{"compound": "CaRuP", "space_group": "P4/nmm", "system": "(100) surface, 12.1 Å film", "method": "AM05", "remark": "doubtful: it includes the strain energy of another functional's geometry", "surface energy per unit area [J m⁻²]": 1.42}
{"compound": "In2VO5", "space_group": "Cmcm", "system": "(001) surface, 5.1 Å film", "method": "r2SCAN+D3(BJ)-ATM", "surface energy per unit area [J m⁻²]": 1.41}
{"compound": "tetragonal ordered In0.6Ga0.4As0.4Sb0.6", "space_group": "I-4m2", "system": "(1 0 0) facet, film 8.7 angstroms in thickness", "method": "SOGGA", "remark": "doubtful: it includes the strain energy of another functional's geometry", "surface energy per unit area [J m⁻²]": 0.50}
{"compound": "orthorhombic MgCd2SSe2", "space_group": "Imm2", "system": "(0 1 0) facet, film 12.6 angstroms in thickness", "method": "DFT-HSE06", "surface energy per unit area [J m⁻²]": 0.33}
{"compound": "tetragonal HfPt2Cu", "space_group": "I4/mmm", "system": "(1 0 0) facet, film 7.9 angstroms in thickness", "method": "DFT-HSE06", "remark": "doubtful: it includes the strain energy of another functional's geometry", "surface energy per unit area [J m⁻²]": 2.37}
{"compound": "Y2ScAg", "space_group": "P4/mmm", "system": "(110) surface, 9.9 Å film", "method": "DFT-HSE06", "remark": "doubtful: it includes the strain energy of another functional's geometry", "surface energy per unit area [J m⁻²]": 0.92}
{"compound": "tetragonal ordered Sc0.5In0.25Al0.25N", "space_group": "P4mm", "system": "(1 1 0) facet, film 4.5 angstroms in thickness", "method": "PET-OMat-S (machine-learned potential)", "surface energy per unit area [J m⁻²]": 0.84}
{"compound": "tetragonal Mg5Sc3", "space_group": "I4/mmm", "system": "(1 0 0) facet, film 5.0 angstroms in thickness", "method": "DFT-r2SCAN", "surface energy per unit area [J m⁻²]": 1.00}
{"compound": "orthorhombic MgPdF4", "space_group": "Cmmm", "system": "(0 1 0) facet, film 13.3 angstroms in thickness", "method": "MS0", "remark": "doubtful: it includes the strain energy of another functional's geometry", "surface energy per unit area [J m⁻²]": 0.03}
{"compound": "tetragonal UNi2As2", "space_group": "P4/nmm", "system": "(1 0 0) facet, film 4.1 angstroms in thickness", "method": "PBEsol+SOC", "remark": "doubtful", "surface energy per unit area [J m⁻²]": 1.05}
{"compound": "tetragonal Ir4CuGa3", "space_group": "I4/mmm", "system": "(1 0 0) facet, film 10.6 angstroms in thickness", "method": "DFT-r2SCAN", "surface energy per unit area [J m⁻²]": 1.86}
{"compound": "trigonal SrMgAu2Zn2", "space_group": "P-3m1", "system": "(11-20) facet, film 4.5 angstroms in thickness", "method": "DFT-r2SCAN", "surface energy per unit area [J m⁻²]": 0.94}
{"compound": "hexagonal BaTlSb", "space_group": "P63mc", "system": "(10-10) facet, film 8.4 angstroms in thickness", "method": "HISS", "remark": "doubtful: it includes the strain energy of another functional's geometry", "surface energy per unit area [J m⁻²]": 0.66}
{"compound": "tetragonal YSc4", "space_group": "I4/mmm", "system": "(1 1 0) facet, film 4.7 angstroms in thickness", "method": "rMS-RPBEl", "remark": "doubtful: it includes the strain energy of another functional's geometry", "surface energy per unit area [J m⁻²]": 1.03}
{"compound": "rhombohedral LaIrAl2", "space_group": "R3m", "system": "(11-20) facet, film 6.5 angstroms in thickness", "method": "vdW-DF", "remark": "doubtful: it includes the strain energy of another functional's geometry", "surface energy per unit area [J m⁻²]": 1.26}
{"compound": "monoclinic Al6AsSb5", "space_group": "C2", "system": "(1 0 0) facet, film 6.4 angstroms in thickness", "method": "PBEsol+D3", "remark": "doubtful: it includes the strain energy of another functional's geometry", "surface energy per unit area [J m⁻²]": 0.79}
{"compound": "tetragonal NaTlO2", "space_group": "I41/amd", "system": "(1 0 1) facet, film 4.3 angstroms in thickness", "method": "DFT-HSE06", "surface energy per unit area [J m⁻²]": 0.42}
{"compound": "trigonal HfNiAuAl", "space_group": "P-3m1", "system": "(10-10) facet, film 3.7 angstroms in thickness", "method": "HISS", "remark": "doubtful: it includes the strain energy of another functional's geometry", "surface energy per unit area [J m⁻²]": 2.33}
{"compound": "tetragonal AgTlI2", "space_group": "I4/mcm", "system": "(1 0 0) facet, film 12.3 angstroms in thickness", "method": "DFT (LDA)", "remark": "doubtful: it includes the strain energy of another functional's geometry", "surface energy per unit area [J m⁻²]": 0.21}
{"compound": "Sc2HfB6", "space_group": "P6/mmm", "system": "(10-10) surface, 18.8 Å film", "method": "DFT-HSE06", "remark": "doubtful: it includes the strain energy of another functional's geometry", "surface energy per unit area [J m⁻²]": 3.30}
{"compound": "rhombohedral MgNi2Cu3", "space_group": "R-3m", "system": "(0001) facet, film 6.3 angstroms in thickness", "method": "DFT-r2SCAN", "surface energy per unit area [J m⁻²]": 1.26}
{"compound": "tetragonal RbCl2", "space_group": "I4/mmm", "system": "(1 0 0) facet, film 11.2 angstroms in thickness", "method": "DFT-HSE06", "surface energy per unit area [J m⁻²]": 0.24}
{"compound": "trigonal ordered In0.75Ga0.25As", "space_group": "P3m1", "system": "(11-20) facet, film 6.3 angstroms in thickness", "method": "DFT-PBEsol", "surface energy per unit area [J m⁻²]": 0.51}
{"compound": "NiVO4", "space_group": "C2/m", "system": "(001) surface, 6.0 Å film", "method": "DFT-HSE06", "remark": "doubtful: it includes the strain energy of another functional's geometry", "surface energy per unit area [J m⁻²]": 0.23}